First-principles data

Within r2SCAN with semicore states, an O atom (bonded to 3 In and 1 Zn at 1.97 to 2.30 Å) in amorphous oxide of In and Zn in the atomic ratio 1:1 (sample 4, generated by quenching, no defect introduced) (remark: such values missed their lab check; a learned potential made the glass; the sign means little, as η is near 1) is found to have a ¹⁷O quadrupole coupling constant (C_Q) of -1.80 MHz. An O atom (bonded to 1 In and 2 Ga at 1.81 to 2.27 Å) in non-crystalline InGaZnO4 formed by cooling at 270 kelvin per picosecond (sample 3, generated by quenching, no defect introduced) was studied in r2SCAN with semicore states (remark: such values missed their lab check; a learned potential made the glass), where its ¹⁷O quadrupole coupling constant (C_Q) equals 4.66 MHz. An O atom (bonded to 1 In and 2 Ga; 3.56 Å from the defect) at an O vacancy (charge 0; the missing O was bonded to 2 In and 2 Ga; nearest metals Ga at 1.8 Å, In at 1.8 Å, Ga at 2.2 Å, In at 2.8 Å and Ga at 3.5 Å) in amorphous oxide of In and Ga in the atomic ratio 1:2 was studied in LAK on r2SCAN geometries (remark: such values missed their lab check; a learned potential made the glass; includes a lasting rearrangement of the glass), where its ¹⁷O quadrupole coupling constant (C_Q) equals 4.76 MHz. Within LAK on r2SCAN geometries, an O atom (bonded to 4 In; 2.69 Å from the defect) at an O vacancy holding two H (charge +2; as one H on metal and a hydroxyl; the missing O was bonded to 4 In; nearest metals In at 2.1 Å, In at 2.2 Å, In at 2.3 Å, In at 2.3 Å and In at 3.4 Å) in amorphous In-Ga-Zn-O (In:Ga:Zn = 10:1:1) (remark: such values missed their lab check; a learned potential made the glass; the sign means little, as η is near 1) is found to have a ¹⁷O quadrupole coupling constant (C_Q) of -1.38 MHz. An O atom (bonded to 1 In and 3 Zn; 3.28 Å from the defect) (the lower in coupling of 2 such) at an O vacancy holding one H (charge -1; as H on metal; the missing O was bonded to 4 Zn; nearest metals Zn at 1.3 Å, Zn at 1.7 Å, Zn at 1.7 Å, Zn at 2.8 Å and In at 3.3 Å) in amorphous oxide of In and Zn in the atomic ratio 1:3 was studied in LAK on r2SCAN geometries (remark: such values missed their lab check; a learned potential made the glass; it may ionize in a larger cell; metals trap two of the electrons, and in HSE06 such forms are almost never as stable as charge +1; includes a lasting rearrangement of the glass), where its ¹⁷O quadrupole coupling constant (C_Q) equals -2.69 MHz. An O atom (bonded to 1 In and 2 Ga; to 1 In, 1 Ga and 1 Zn without the defect; 3.60 Å from the defect) at an O vacancy (charge +2; the missing O was bonded to 2 Ga and 1 Zn; nearest metals Ga at 1.7 Å, Zn at 1.9 Å, Ga at 1.9 Å, Zn at 3.3 Å and In at 3.3 Å) in amorphous In-Ga-Zn-O (In:Ga:Zn = 1:1:2) was studied in LAK on r2SCAN geometries (remark: such values missed their lab check; a learned potential made the glass; the structure isn't a minimum in HSE06; includes a lasting rearrangement of the glass), where its ¹⁷O quadrupole coupling constant (C_Q) equals 3.26 MHz. Within r2SCAN, an O atom (bonded to 3 Ga at 1.86 to 1.93 Å) in amorphous In-Ga-Zn-O (In:Ga:Zn = 3:1:2) (sample 3, generated by quenching, no defect introduced) (remark: such values missed their lab check; a learned potential made the glass) is found to have a ¹⁷O quadrupole coupling constant (C_Q) of 6.15 MHz and an asymmetry parameter of the nuclear quadrupole interaction of 0.23. An O atom (bonded to 1 In, 1 Ga and 1 Zn at 1.85 to 2.07 Å) in amorphous In-Ga-Zn-O (In:Ga:Zn = 2:3:1) (sample 2, generated by quenching, no defect introduced) was studied in HSE06 on r2SCAN geometries (remark: such values missed their lab check; a learned potential made the glass), where its ¹⁷O quadrupole coupling constant (C_Q) equals 6.71 MHz.